Compound; Space group; Case; Functional; Remark; Result
(V_O + 2H) defect near the interface of orthorhombic Hf0.5Zr0.5O2(100) on an amorphous SiO2 layer; -; located 1.8 Å inside the orthorhombic Hf0.5Zr0.5O2 layer from interface 1; r²SCAN; "one site in one model; the defect moves or rebonds away from this site; a nearby site is lower; a lower state of another sort isn't counted; not checked against measurements"; passivation energy gain relative to 2 free H atoms (positive = bound), for charge +2 both with and without the added atoms 2.52 eV
bare β-Si3N4(10-10); -; Zn atom (bonded to 2 C, and to 2 N of the surface) of intact adsorbed ZnEt2, coverage 0.76 per nm²; r2SCAN ΔSCF on r2SCAN+rVV10 geometries; "not checked against measurements; at best metastable, as a reacted form is lower"; "Zn 2p3/2 BE shift referenced to Zn bonded to 2 C in the free diethylzinc molecule -2.74 eV; initial-state part of the Zn 2p3/2 shift (relative to Zn bonded to 2 C in gaseous ZnEt2) -1.11 eV; final-state (screening) part of the Zn 2p3/2 shift (relative to Zn bonded to 2 C in gaseous ZnEt2) -1.63 eV"
zirconium(IV) silicate; #141; interstitial phosphorus atom; DD-RSH-CAM; "a lower state may be missing; a charge may not be stable; the carriers may be the host's own; this method missed its lab check"; "transition level (-3/-5) above Ev 7.76 eV; transition level (-3/-5) below Ec 0.24 eV"
Mo interstitial in a-GeSe2; -; defect charge 0, ensemble average over cells; r²SCAN; "a learned potential made the glass; an electronic state is unsure"; E_strain of the glass (transition state of migration) 4.92 eV
reaction NbCl5* → NbCl4* + Cl* on Si-terminated NbSi2(10-12) precovered with 6.5 CH3 per nm²; -; surface cell area 1.53 nm²; r2SCAN+rVV10//rev-vdW-DF2; "the same calculation in rev-vdW-DF2 missed its lab check on clean surfaces' barriers; the surface itself rearranges; includes a transfer of charge that depends on the cell, and is probably overstated; the layer rearranges into a higher form than its reference, and a lower one may exist; may include a further rebuilding of the surface; getting through the layer probably has a higher barrier"; activation energy from the adsorbed reactant 1.16 eV
dinickel silicide; #62; diffusion of interstitial chlorine, along the [010] axis of most rapid transport, exposed to HCl and H2 at 1 bar each, treated as a dilute solid solution with no compound precipitation; r2SCAN+rVV10 + harmonic transition-state theory on rescaled r2SCAN geometries and vibrations; "not checked against measurements; the small cell strains the interstitial, raising its energy; the small cell strains the saddle, raising its energy; an unconverged hop may be higher"; "log10 P (permeability in atoms/m/s, T = 100 °C) -84.8; log10 P (permeability in atoms/m/s, T = 400 °C) -39.4; log10 P (permeability in atoms/m/s, T = 800 °C) -18.3"
α-cristobalite SiO2(101) with 4.9 single silanols per nm²; -; band of the Si-O stretch of OH bonded to Hf and Si (one mode per cell) at the reacting site after the step Hf-O-H* + ZrCl4 → Hf-O-ZrCl3* + HCl (earlier: HfCl4 binds at O-H and loses Cl as HCl, then H2O replaces the grafted group's Cl with OH, releasing HCl (three times)), 1.6 nm² cell; rev-vdW-DF2; "such values missed their lab check in r2SCAN+rVV10; the product may have lower forms; less sure, as it couples to atoms that were held"; harmonic vibrational wavenumber ν̃ 787 cm-1
SiHCl3 adsorbate on RhSi(011) in the MnP structure type (axis setting b < a < c), Si-terminated and precovered with 7.6 Cl atoms per nm²; -; surface cell area 1.58 nm²; RPBE//rev-vdW-DF2; the same calculation in rev-vdW-DF2 missed its lab check on clean surfaces; binding energy to the surface (negative if bound) 0.18 eV
amorphous Ga2O3; -; "Ga atom (bonded to 4 O; 3.27 Å from the defect) at an O vacancy (charge 0; the missing O was bonded to 3 Ga; nearest metals Ga at 1.4 Å, Ga at 1.5 Å, Ga at 2.3 Å, Ga at 3.3 Å and Ga at 3.3 Å)"; r²SCAN; "such values missed their lab check; a learned potential made the glass; the sign means little, as η is near 1"; "gallium-71 quadrupolar coupling C_Q -18.6 MHz; EFG tensor asymmetry 0.97"
Si; Fd-3m; ordered alloy with Se on 1 of 16 Si sites, neutral Si15Se cell of symmetry R3m, in shear on (111) along [11-2], other stresses relaxed; r²SCAN; "the cell distorts with no load, and only one orientation of that was followed; a metastable form, as the cell has a lower one with no load"; "normal strain εn across the shear plane at γ = 1.4% 0.0 %; normal strain εn across the shear plane at γ = 3.5% 0.0 %; normal strain εn across the shear plane at γ = 7% 0.1 %; normal strain εn across the shear plane at γ = 8.8% 0.1 %; normal strain εn across the shear plane at γ = 10.5% 0.1 %; normal strain εn across the shear plane at γ = 11.4% 0.1 %"
Si2N2O; Cmc21; C on N's site next to N on O's site, charge +1, spin 1/2, about C1 symmetry, nucleus: O with 2 Si at 1.61 to 1.62 Å, 4.95 Å from the atom with the most spin; HSE; -; "¹⁷O isotropic hyperfine coupling constant -1.13 MHz; uniaxial hyperfine constant b of the oxygen-17 nucleus (A∥ = a + 2b) -0.20 MHz; quadrupolar coupling constant χ of oxygen-17 -5.30 MHz; asymmetry parameter of the electric-field-gradient (EFG) tensor 0.02; Voronoi spin population of the atom 0.001 electrons; l = 1 component of the spin population in the atom's PAW sphere 0.001 electrons"
amorphous Ga-Zn oxide (Ga:Zn = 5:1); -; O atom (bonded to 3 Ga at 1.85 to 1.89 Å), defect-free, quenched sample 5; r2SCAN with semicore states; "such values missed their lab check; a learned potential made the glass"; ¹⁷O QCC (C_Q) 5.56 MHz
amorphous In-Ga-Zn oxide (In:Ga:Zn = 3:1:1); -; "In atom (neighbours O at 2.11, 2.15, 2.29, 2.34 and 2.60 Å; H at 1.94 Å; nearest metal Ga at 3.38 Å; 1.94 Å from the defect) at an O vacancy holding two H (charge 0; as two H on metals; the missing O was bonded to 4 In; nearest metals In at 2.1 Å, In at 2.2 Å, In at 2.4 Å, In at 2.6 Å and In at 3.8 Å)"; r²SCAN; "not checked against measurements; a learned potential made the glass; the structure isn't a minimum in HSE06; with the core hole its sign may differ"; "initial-state contribution to the In 1s binding energy shift from the average over In atoms in the defect-free film 0.76 eV; defect-induced initial-state shift in the In 1s binding energy of the same atom 0.31 eV"
dissociation of adsorbed Si2Cl6 into SiCl2SiCl3* and Cl* on the Co/Si-terminated (100) surface of CoSi at a Cl precoverage of 6.8 nm⁻²; -; surface cell area 1.17 nm²; r2SCAN+rVV10//rev-vdW-DF2; "the same calculation in rev-vdW-DF2 missed its lab check on clean surfaces' barriers; the slab's lower magnetic state isn't used; it binds differently on the clean surface"; coverage-induced shift of the transition-state energy from its clean-surface value, both relative to the gas phase 3.57 eV
fluorinated wurtzite ZnO(10-10), with 11.9 F per nm²; -; ligand transfer F* + Htfac → tfac* + HF (tfac = trifluoroacetylacetonate), which hands tfac to a top Zn atom (originally bonded to 4 F and 1 O), 1.34 nm² cell; HSE06-D3(BJ)//r2SCAN+rVV10; "r2SCAN+rVV10 missed its lab check on barriers; a higher saddle may lie on the way; the barrier may be largely the molecule's release from another site; the surface is metastable, as it has a lower form"; "intrinsic activation energy (relative to the adsorbed reactant) 0.48 eV; transition-state energy relative to the separated reactants -0.33 eV; reverse barrier from the adsorbed products 0.26 eV; overall barrier height with desorption, max(Ej − Ei) for state j after state i 0.48 eV"
HfO2:(Y,V) in the polar Pca2₁ phase, on 6.25% and 6.25% of cation sites respectively; -; mechanically free, single Hf28Y2V2O64 SQS, monodomain, long axis as 1, polarization as 3, sign of P taken from the fluorite reference; DFT-LDA; "not checked against measurements; functionals disagree widely"; "33 component of the piezoelectric strain tensor d -5.6 pm/V; effective d33,f of a film clamped by its substrate, along c -7.33 pm/V"
amorphous InGaZnO4 with a surface OH density of 6.9 nm⁻²; -; band of the O-H stretch of hydrogen-bonded OH bonded to two Zn (one mode per cell) at the reacting site after the step O-H* + O-WF5* → (O)2WF4* + HF (earlier: WF6 binds at O-H and loses F as HF), cell area 1.2 nm²; rev-vdW-DF2; "not checked against measurements; one small patch, and a learned potential made the glass; the product may have lower forms"; absolute IR intensity A per cell (E-field perpendicular to the surface) 140 km/mol
ZrO2 + 6.25 at.% Lu (cation basis), orthorhombic Pbca, antipolar, with 1.56% of O sites empty to balance the dopant charge; -; in-plane lattice fixed to the polar phase's (001) plane at +2% biaxial strain, most stable orientation of this phase, one Zr30Lu2O63 special quasirandom structure; r2SCAN+rVV10; -; "Bader charge of Lu (average) 2.21 e; Bader charge of Zr (average) 2.69 e; Bader charge of O (average) -1.35 e"
the reaction HCl* → Cl* + H* on Rh(211) precovered with 5.6 Cl per nm²; -; 1.07 nm² cell; r2SCAN+rVV10//rev-vdW-DF2; "the same calculation in rev-vdW-DF2 missed its lab check on clean surfaces' barriers; the slab's lower magnetic state isn't used"; "activation energy from the adsorbed reactant 0.11 eV; reverse activation energy relative to the separately adsorbed products 0.78 eV"
amorphous In-Ga oxide (In:Ga = 1:1); -; "Ga atom (bonded to 4 O; 3.15 Å from the defect) at an O vacancy (charge +2; the missing O was bonded to 2 In and 1 Ga; nearest metals In at 2.1 Å, In at 2.7 Å, Ga at 3.0 Å, Ga at 3.0 Å and Ga at 3.2 Å)"; r²SCAN; "such values missed their lab check; a learned potential made the glass; includes a lasting rearrangement of the glass"; "gallium-71 quadrupolar coupling C_Q 12.9 MHz; EFG tensor asymmetry 0.59"
clean GaAs(111)B(2×2) slab; -; reaction H2O(g) → OH* + H* (dissociative adsorption) at two atoms of one trimer (bare As and bare As), 1.66 nm² surface cell; HSE06-D3(BJ)//r2SCAN+rVV10; "r2SCAN+rVV10 missed its lab check on barriers; other bonds change too"; activation energy for the back reaction 0.51 eV
amorphous indium zinc oxide with an atomic In:Zn ratio of 5:1; -; "O atom (bonded to 2 In and 1 Zn; to 3 In and 1 Zn without the defect; 2.89 Å from the defect) at an O vacancy holding two H (charge 0; as two H on metals; the missing O was bonded to 2 In and 1 Zn; nearest metals Zn at 2.0 Å, In at 2.2 Å, In at 2.5 Å, Zn at 2.7 Å and In at 3.5 Å)"; HSE06 on r2SCAN geometries; "such values missed their lab check; a learned potential made the glass; includes a lasting rearrangement of the glass"; ¹⁷O QCC (C_Q) 4.01 MHz
titanium monosilicide; #62; niobium atom occupying a silicon lattice site; r²SCAN; not checked against measurements; solution energy of Nb relative to bulk Nb and bulk Si 3.36 eV
Ge(100)-2×1 saturated with one SH and one H per dimer (SH groups aligned on one side of the row); -; "band of the rock of CH3 bonded to N (the 2nd highest in wavenumber of 3 such; 3 modes per cell) at the reacting site after the step S-H* + Hf(NMe2)4 → S-Hf(NMe2)3* + HNMe2, cell area 1.3 nm²"; GGA-PBEsol; the product may have lower forms; harmonic band position averaged over modes with intensities as weights 1100 cm-1